Computed values

crystal; space group; case; functional; remark; result
cerium silver silicide CeAg2Si2; I4/mmm, no. 139; (1 1 2)-oriented surface; r2SCAN meta-GGA; -; surface energy 1.19 J/m²
Bi3W2SbO12; P1, no. 1; temperature: 900, doping: 19; scattering in proportion to the density of states in r2SCAN with spin-orbit coupling; -; "Seebeck coefficient α at 900 K for 10¹⁹ cm⁻³ electron doping with relaxation time τ ∝ 1/DOS -435 uV/K; thermoelectric power for 10¹⁹ holes/cm³ at 900 K in the DOS scattering model 520 uV/K"
intermetallic TaMo7; P4/mmm, no. 123; -; r2SCAN meta-GGA; -; formation energy per atom -0.07 eV atom⁻¹
antiperovskite Sr3SbN; -; -; r2SCAN+rVV10; -; "crystallographic density Dx 4.80 g/cm3; ΔE vs. competing phases -104 meV atom⁻¹; cohesion energy 3.84 eV atom⁻¹"
cesium copper magnesium sulfide CsCuMgS2; Cmme, no. 67; -; ensemble Monte Carlo (on r2SCAN's valleys corrected by HSE06); with imaginary phonons left out; "(v_peak − vd(2E_peak))/v_peak for electrons 23 %; electron peak velocity v_peak 0.96 10⁷ cm/s; field strength at which the electron drift velocity rises to 90% of its maximum 170 kV/cm; Monte Carlo electron mobility along the field 52 cm²/Vs; field Ep at the maximum of the electron velocity-field characteristic 220 kV/cm; electron ⟨E⟩ at 100 kV/cm 0.064 eV"
intermetallic MoOs3(10-13); P6_3/mmc, no. 194; -; r2SCAN meta-GGA; -; vacuum work function 4.66 eV
CuPt-ordered Ga2AsP; R3m; -; r2SCAN's bands fitted to HSE06's (with spin-orbit coupling); -; input bandgap (HSE06+SOC) 1.77 eV
strontium lanthanum telluride SrLa2Te4; I-42d, no. 122; temperature: 300, mass of: Sr, mass: 207.2; Boltzmann equation in PET-MAD, on a structure that the potential relaxed and DFT didn't, with Sr's mass set to 207.2; -; "average lattice thermal conductivity at 300 K from the Boltzmann transport equation (machine-learned potential, mass of one element changed) 0.85 W/(m K); lattice thermal conductivity along the most conductive direction at 300 K from the Boltzmann transport equation (machine-learned potential, atomic mass of one element changed) 0.93 W/(m K); smallest eigenvalue of κ_lat (MLIP, phonon BTE, T = 300 K, one element's mass altered) 0.82 W/(m K); κL,max/κL,min at 300 K with the mass of one element altered (MLIP, BTE) 1.14; average κL at 300 K without isotope scattering (MLIP, BTE, one element's mass altered) 0.86 W/(m K); average fractional linewidth Γ/ω at T = 300 K from the ML-potential phonon BTE with a fictitious mass for one atomic species 2.04 %"
Pb4SiS6; Cc, no. 9; -; r2SCAN+rVV10; -; formation energy per atom -0.66 eV atom⁻¹
CdSiN2; Pna2_1, no. 33; -; Boltzmann equation in r2SCAN+rVV10; -; "κL,max/κL,min at 300 K (r2SCAN, BTE) 1.20; smallest eigenvalue of the κL tensor at 300 K (r2SCAN-BTE) 24.83 W/(m K); r2SCAN+vdW average phonon linewidth-to-frequency ratio at 300 K 0.8 %; direction-averaged lattice contribution to the thermal conductivity at 300 K from Boltzmann transport theory at the r2SCAN level 27.69 W/(m K)"
niobium oxide Nb12O29; C2/m, no. 12; (2 0 -1)-oriented surface; r2SCAN meta-GGA; -; vacuum work function 3.50 eV
calcium bismuth selenide CaBi2Se4; R-3m, no. 166; -; Boltzmann equation in r2SCAN+rVV10; -; "off-diagonal fraction κOD/κL at 300 K (BTE, r2SCAN) 5.99 %; κL,max/κL,min at 300 K (r2SCAN, BTE) 3.40; smallest eigenvalue of the κL tensor at 300 K (r2SCAN-BTE) 0.93 W/(m K); average phonon linewidth-to-frequency ratio at 300 K from the Boltzmann transport equation with r2SCAN 2.33 %; direction-averaged lattice contribution to the thermal conductivity at 300 K from Boltzmann transport theory at the r2SCAN level 2.41 W/(m K)"
yttrium gold oxide YAuO2; P6_3/mmc, no. 194; -; r2SCAN meta-GGA; -; lattice thermal conductivity along the most conductive direction at 300 K (BTE, r2SCAN) 9.05 W/(m K)
PbGe3Se4; Pm; -; r2SCAN+rVV10; -; B0 31 GPa
LaSbO4; P2_1/c, no. 14; spin-paired calculation; r2SCAN meta-GGA; -; "crystallographic density Dx 5.85 g/cm3; cohesion energy 5.38 eV atom⁻¹"
Sn2Sb2Te5; P-3m1, no. 164; -; HSE06 hybrid DFT; -; calculated electronic band gap 0.65 eV